PBEsol run on O6Pb2ScTa (Amm2) finished: wavenumber of the lowest-lying optical phonon at the Brillouin zone centre (negative if imaginary) = 44.56 1/cm, mean clamped-ion dielectric constant = 6.248, zero-frequency electronic refractive index (directional average) = 2.500; vs measured: O6Pb2ScTa (perovskite): refractive index = 2.471 (single crystal, at 633 nm, prism critical angle)